Calculated properties

formula, space group, theory, result
Co2WSi2, I4/mmm, MVS, mean density of states in a window of roughly ±0.2 eV centred on E_F 0.761 states/eV per atom
ordered Sn0.1Ge0.3Si0.6, #119, MS1, hole effective mass (harmonic mean over directions) 0.201 m₀